Simulation summary

Mg8Be8Sn16BiP31 [P1] was studied in r2SCANh, where its heat of formation equals -0.32 eV per atom.

Within DFT (r2SCAN), Ag8BeV7F48 [C2/m] is found to have an atomic volume of 14.1 Å³/atom.

orthorhombic palladium disulfide [Pbca] was studied in r2SCAN+rVV10, where its bulk modulus K equals 53 GPa.

Within hybrid DFT (HSE06), ordered BeSe0.5S0.5 [R3m] is found to have a theoretical energy gap of 3.44 eV.

Ta3Co2Sb2 [I4/mmm] was studied in DFT (r2SCAN), where its heat of formation equals -0.04 eV per atom.

La4Ru12Rh3As49 [R-3] was studied in DFT (r2SCAN), where its heat of formation equals -0.55 eV per atom.

Ga_{Ge} in AgInGeS4 [I-4] was studied in the study of a defect (r2SCAN, against HSE06's band edges), where its defect formation energy at mid-gap under the most favorable growth conditions equals 0.47 eV.

a (1 1 1)-oriented Y2IrGe6 surface [Cmce] was studied in DFT (r2SCAN), where its surface energy σ equals 1.23 J/m2.